a parallel bilayer of MoS2 in AbA AbA stacking, at -4% biaxial strain, sites lettered from the bottom, anions in capitals
functional: LDA
remark: not checked against measurements
energy relative to AbA BcB stacking: 57.26 meV per unit cell
interlayer spacing between the facing atomic planes: 3.673 Å

bilayer of WSSe (S-W-Se from the bottom) on MoSSe (S-Mo-Se from the bottom) in AbA AbA stacking, site letters run upward, cations lowercase and anions uppercase, layers constrained to equal in-plane lattice constants
functional: r²SCAN+rVV10
remark: not checked against measurements
energy relative to AbA BcB stacking: 70.18 meV per unit cell
interlayer spacing between the facing atomic planes: 3.792 Å
electrostatic potential step (vacuum above minus below): 1424.3 mV

a bilayer of H-MoSTe (S-Mo-Te from the bottom) on WSe2 midway between AbA BcB and AbA CaC stacking, sites lettered from the bottom, anions in capitals, strained to a common lattice
functional: r²SCAN+rVV10
remark: not checked against measurements
energy relative to AbA BcB stacking: 20.35 meV per unit cell
interlayer spacing between the facing atomic planes: 3.237 Å
electrostatic potential step (vacuum above minus below): 1415.2 mV